{"compound": "ScI3 adsorbed on the mixed aluminum/scandium-terminated (111) face of Al3Sc already covered with 5.2 C2H5 species per square nanometer", "system": "1.16 nm² cell", "method": "r²SCAN+rVV10//rev-vdW-DF2", "remark": "the same calculation in rev-vdW-DF2 missed its lab check on clean surfaces; it binds differently on the clean surface", "shift in adsorption energy vs. the clean surface (positive if weaker) [eV]": 2.24}
{"compound": "HCl on Mo(321) with 7.2 preadsorbed Cl atoms per nm²", "system": "1.11 nm² cell", "method": "rev-vdW-DF2", "remark": "this method missed its lab check on clean surfaces; an adsorbed state may be short-lived; it binds differently on the clean surface", "shift in adsorption energy vs. the clean surface (positive if weaker) [eV]": 0.19}
{"compound": "TaI5 adsorbed on Si-terminated TaSi2(10-12) precovered with 6.5 I per nm²", "system": "1.53 nm² cell", "method": "r²SCAN+rVV10//rev-vdW-DF2", "remark": "the same calculation in rev-vdW-DF2 missed its lab check on clean surfaces; the surface itself rearranges; an adsorbed state may be short-lived; it may split as it lands; the search may have missed a lower arrangement of the layer; the clean surface was searched harder than the layer; it binds differently on the clean surface", "shift in adsorption energy vs. the clean surface (positive if weaker) [eV]": 2.10}
{"compound": "CH3OH on Ru(0001) with 1.3 hfac nm⁻² preadsorbed", "system": "1.59 nm² cell, hfac: hexafluoroacetylacetonate", "method": "RPBE//rev-vdW-DF2", "remark": "the same calculation in rev-vdW-DF2 missed its lab check on clean surfaces; the clean surface's cell may differ in width", "shift in adsorption energy vs. the clean surface (positive if weaker) [eV]": -0.20}
{"compound": "Ni(iPr-amd)2 adsorbed on Ni/Si-terminated NiSi(111) precovered with 3.9 Cl per nm²", "system": "1.54 nm² cell, iPr-amd: N,N'-diisopropylacetamidinate", "method": "rev-vdW-DF2", "remark": "this method missed its lab check on clean surfaces; the surface itself rearranges; the layer rearranges into a higher form than its reference, and a lower one may exist; an adsorbed state may be short-lived; the search may have missed a lower arrangement of the layer; it binds differently on the clean surface", "shift in adsorption energy vs. the clean surface (positive if weaker) [eV]": 1.28}
{"compound": "atomic I coadsorbed with Cp on Rh(111) (Cp preadsorbed at 1.9 per nm²)", "system": "1.57 nm² cell", "method": "rev-vdW-DF2", "remark": "this method missed its lab check on clean surfaces; the clean surface's cell may differ in width", "shift in adsorption energy vs. the clean surface (positive if weaker) [eV]": 0.07}
{"compound": "dmap adsorbed on Al/Ni-terminated NiAl(110) precovered with 2.4 dmap per nm²", "system": "1.64 nm² cell, dmap: 1-dimethylamino-2-propoxide", "method": "optB88-vdW//rev-vdW-DF2", "remark": "the same calculation in rev-vdW-DF2 missed its lab check on clean surfaces; the layer rearranges into a higher form than its reference, and a lower one may exist; the layer has a lower arrangement that the search missed; the clean surface's cell may differ in width", "shift in adsorption energy vs. the clean surface (positive if weaker) [eV]": 1.00}
{"compound": "HCl adsorbed at 2.9 PF3 nm⁻² precoverage on the Ni-terminated δ-Ni2Si(100) surface (axes b<a<c)", "system": "1.05 nm² cell", "method": "RPBE//rev-vdW-DF2", "remark": "the same calculation in rev-vdW-DF2 missed its lab check on clean surfaces; an adsorbed state may be short-lived", "shift in adsorption energy vs. the clean surface (positive if weaker) [eV]": 0.22}